Calculated properties

Formula, Space group, System, Functional, Result
CaCuF6, R-3, -0.8% biaxial strain in the (0001) plane, WC, net magnetization 0.12 Bohr magnetons per atom
SrNiF₆, #166, "-4.5% (112̄0) biaxial strain, out-of-plane dimension fixed", r2SCAN+rVV10, calculated bandgap energy 2.09 eV
W₃ZrTi₂N₆, #123, -, DFT (PBEsol), mean density of states in a window of roughly ±0.4 eV centred on E_F 0.529 states/eV per atom
Mg6TaNbN6, Amm2, -, DFT (r2SCAN), bulk modulus 109 GPa
LiSbAs2, I-42d, -, DFT (PBEsol), bulk modulus 34 GPa
TlAl₃P₄, #156, -, DFT (PBEsol), calculated bandgap energy 0.83 eV
Al₈PAs₃Sb₄, #160, -, DFT (LDA), hole eff. mass (directional harmonic avg.) 0.260 m_0
Ti₂HfMoC₄, #10, -, DFT (PBEsol), lowest ω_opt(Γ) (< 0 if imaginary) 153.9 cm⁻¹; dimensionless electron–phonon coupling λ_el-ph 0.734; electron MFP at 300 K 3.821 nm